Calculated properties

the reaction CHCHCH* → C2H2* + CH* on Al/Co-terminated CoAl(110) by rev-vdW-DF2 => C–C separation in the transition state of the bond undergoing scission 1.86 Å, rigid-slab imaginary frequency at the first-order saddle point, given as a positive number 415 cm^-1, net Bader charge of the adsorbate at the transition state -1.85 e, ZPVE correction to the forward barrier height -0.03 eV
the reaction CHCO* → CH* + CO* on Pt(111) by rev-vdW-DF2 => C–C separation in the transition state of the bond undergoing scission 1.87 Å, rigid-slab imaginary frequency at the first-order saddle point, given as a positive number 525 cm^-1, net Bader charge of the adsorbate at the transition state -0.17 e, ZPVE correction to the forward barrier height -0.07 eV
the reaction CH3CCCCH3* → CH3CC* + CH3C* on Al-terminated RuAl(100) by rev-vdW-DF2 (remark: the saddle has no imaginary mode on a rigid slab) => C–C separation in the transition state of the bond undergoing scission 2.42 Å, net Bader charge of the adsorbate at the transition state -3.06 e, ZPVE correction to the forward barrier height -0.09 eV
CHCHCHC* ⟶ CHCHCH* + C* dissociation on the Si-terminated (111) facet of TiSi2 (C54 phase) by rev-vdW-DF2 (remark: the saddle has no imaginary mode on a rigid slab; the barrier may be too low, as DFT didn't follow the whole path) => C–C separation in the transition state of the bond undergoing scission 2.34 Å, net Bader charge of the adsorbate at the transition state -3.62 e, ZPVE correction to the forward barrier height -0.11 eV
elementary step CCC(ads) → C2(ads) + C(ads) on tetragonal MoSi2(112) with Si termination by rev-vdW-DF2 => C–C separation in the transition state of the bond undergoing scission 2.03 Å, rigid-slab imaginary frequency at the first-order saddle point, given as a positive number 333 cm^-1, net Bader charge of the adsorbate at the transition state -3.99 e, ZPVE correction to the forward barrier height -0.08 eV
surface dissociation step OC(O)C(O)O(ad) → 2 CO2(ad) on copper(111) by rev-vdW-DF2 => C–C separation in the transition state of the bond undergoing scission 2.03 Å, rigid-slab imaginary frequency at the first-order saddle point, given as a positive number 440 cm^-1, net Bader charge of the adsorbate at the transition state -0.78 e, ZPVE correction to the forward barrier height -0.07 eV
decomposition of adsorbed CHCO to adsorbed CH and adsorbed CO on the Ru(0001) surface by rev-vdW-DF2 => C–C separation in the transition state of the bond undergoing scission 1.74 Å, rigid-slab imaginary frequency at the first-order saddle point, given as a positive number 326 cm^-1, net Bader charge of the adsorbate at the transition state -0.80 e, ZPVE correction to the forward barrier height -0.05 eV
decomposition of adsorbed CHCHO to adsorbed HCO and adsorbed CH on the Mo(111) surface by rev-vdW-DF2 => C–C separation in the transition state of the bond undergoing scission 2.07 Å, rigid-slab imaginary frequency at the first-order saddle point, given as a positive number 220 cm^-1, net Bader charge of the adsorbate at the transition state -1.74 e, ZPVE correction to the forward barrier height -0.12 eV